First-principles data

1. amorphous InGaZnO4 (cooled at 270 K/ps), O atom (bonded to 1 In and 3 Zn; 3.28 Å from the defect) at an O vacancy holding two H (charge +2; as one H on metal and a hydroxyl; the missing O was bonded to 2 In and 1 Ga; nearest metals Ga at 1.8 Å, In at 2.4 Å, Zn at 2.9 Å, In at 3.0 Å and In at 3.7 Å): LAK on r2SCAN geometries (remark: such values missed their lab check; a learned potential made the glass) ¹⁷O QCC (C_Q) -2.77 MHz